First-principles data

Compound & Symmetry & System & Method & Remark & Result \\
\hline
Sn on Ga's site with added H near the interface of amorphous HfO2 on amorphous InGa3Zn2O8 & - & 1.2 Å into the amorphous InGa3Zn2O8 from interface 1 & HISS & one site in one model; shallow levels aren't counted; includes a wider rearrangement of the stack & q for E_VBM ≤ EF ≤ E_CBM in a-InGa₃Zn₂O₈ 2 e \\
α-cristobalite SiO₂ (101) with a trimethylsiloxy grafting density of 2.4 nm⁻² and a surface OH density of 2.4 nm⁻² & - & C atom (in a molecule with no bond to the surface; bonded to 2 H and 2 C) of intact adsorbed (3-aminopropyl)triethoxysilane, areal coverage of 0.61 per square nanometer & HSE06 ΔSCF on r²SCAN+rVV10 geometries & not checked against measurements; one of several forms of this termination & core-level C 1s binding-energy shift (relative to C bonded to 2 H and 2 C in gaseous APTES) -0.48 eV \\
H-terminated Ge(100)-(2×1) with one H per dimer atom & - & reaction Ge-H* + AlCl3 → Ge-AlCl2* + HCl (ligand exchange on a hydrogen-ended surface), surface supercell of 1.28 nm² & transition-state theory on r²SCAN+rVV10 & not checked against measurements; a higher saddle may lie on the way; other bonds change too; the products lie above the transition state & log10 of the reaction rate per free site in s⁻¹ from the gas at 1 Torr and 100 °C -4.6; log10 of the reaction rate per free site in s⁻¹ from the gas at 1 Torr and 200 °C -3.3; log10 of the reaction rate per free site in s⁻¹ from the gas at 1 Torr and 300 °C -2.3; log10 of the reaction rate per free site in s⁻¹ from the gas at 1 Torr and 400 °C -1.6; common logarithm of the rate constant in s⁻¹ for the adsorbed reactant to cross the barrier at 100 °C -4.2; common logarithm of the rate constant in s⁻¹ for the adsorbed reactant to cross the barrier at 200 °C -0.5 \\
cubic molybdenum (Mo) & Im-3m & cleavage through a sheet of Al on Mo sites in the (100) plane, aluminum sheet concentration 2.52/nm², equivalent to 1 in every 4 primitive planar cells, neutral supercell, split at an interlayer distance of 1.58 Å and then relaxed, Al on the exposed face & r2SCAN & r2SCAN probably overstates the clean faces' magnetism & Bader charge on Al 0.42 e; nearest Al–Mo separation 2.72 Å; signed perpendicular distance Δz of Al above the outermost atom of the host 0.17 Å \\
Al & Fm-3m & Au on Al's site at the 1/2⟨110⟩ 60° dislocation, Burgers vector 1/2⟨110⟩, line along ⟨110⟩, glide plane (111), one defect per 8.5 Å of line & PBEsol & - & distance between Au and its closest neighboring atom in the bulk 2.83 Å; net charge on the gold atom from Löwdin population analysis, in the bulk 0.76 e \\
monoclinic zirconium(IV) oxide & P2₁/c & scandium dopant on a zirconium site (Sc_Zr), charge +1, spin 1, about C1 symmetry, nucleus: Sc with 7 O at 2.10 to 2.22 Å, part of the defect, 2.16 Å from the atom with the most spin & DD-PBE0 on HSE06 geometries & a lower, rearranged state exists & site spin magnetisation (Voronoi-cell integration) -0.015 electrons \\
amorphous Ga₂O₃ & - & O atom (bonded to 3 Ga at 1.83 to 1.91 Å) (the 4th highest in coupling of 5 such), quenched structure 5, no defects & r2SCAN & such values missed their lab check; a learned potential made the glass & ¹⁷O QCC (C_Q) 5.70 MHz; electric-field-gradient (EFG) asymmetry η 0.18 \\
amorphous In-Ga-Zn-O (In:Ga:Zn = 3:2:1) & - & In atom (bonded to 6 O; 3.78 Å from the defect) at an O vacancy holding one H (charge -1; as H on metal; the missing O was bonded to 1 In, 1 Ga and 1 Zn; nearest metals In at 1.7 Å, Ga at 1.8 Å, Ga at 2.7 Å, Ga at 3.1 Å and In at 3.7 Å) & r2SCAN & such values missed their lab check, which had only other elements; a learned potential made the glass; metals trap two of the electrons, and in HSE06 such forms are almost never as stable as charge +1; includes a lasting rearrangement of the glass & ¹¹⁵In quadrupole coupling C_Q (eQV_zz/h) -184 MHz; electric-field-gradient (EFG) asymmetry η 0.71 \\
the gas-phase dissociative ionization e⁻ + MoOCl(NMe2) → MoOCl + NMe2⁺ (rearranged) + 2 e⁻ & - & - & PBE0-D3(BJ)//ωB97X-D3(BJ) & not checked against measurements; a ground state's spin is unsure & 0 K thermochemical limit for the reaction 9.16 eV \\
Ge–O bond-breaking reaction in acid hydrolysis of SiGe oxide with H₃O⁺(aq), modeled by the Ge(OH)₃-OSiH₃ cluster & - & etchant at 1 mol/L, no additional explicit waters, associative path & ωB97M-V/SMD//B3LYP-D4 & this method missed its lab check; with so few waters the barrier may be far off & gas-phase ΔEel part of the activation Gibbs energy at 25 °C 14.6 kJ/mol; implicit solvation contribution to the free energy barrier at 25 °C 27.9 kJ/mol; contribution of the zero-point energy change to the free energy of activation at 25 °C 4.4 kJ/mol; thermal enthalpy term ΔH‡_therm of the Gibbs energy of activation at 25 °C -2.9 kJ/mol; ΔG‡ − ΔH‡ at 25 °C (entropic term, −TΔS‡) 8.1 kJ/mol \\
SiO₂ layer on Si(001) & - & Si dangling bond (backed by three Si, a centre of the Pb family) near the interface, 0.9 Å into the Si from interface 1, total charge 0, reaction: Si• + H2 → Si-H + H & HISS & one path at one site in one model; the released atom ends up bonded, not free; the same calculation in HSE06 missed its lab check & EIS − E(DB⁰) − E(H₂, gas) 0.16 eV; transition-state energy relative to the isolated neutral dangling bond and gas-phase H₂ 0.82 eV \\
clean Ta(110) surface & - & F atom (bonded to 3 Ta of the surface; one of 2 alike) of reacted XeF2 (split into Xe (with no bond to the surface) and 2 × F (on Ta)), areal coverage of 0.81 per square nanometer & RPBE ΔSCF on r²SCAN+rVV10 geometries & not checked against measurements; other products may be lower & F 1s BE shift (after adding the work function of the surface without adsorbates, reference: F attached to Xe in XeF₂ vapor) -1.29 eV \\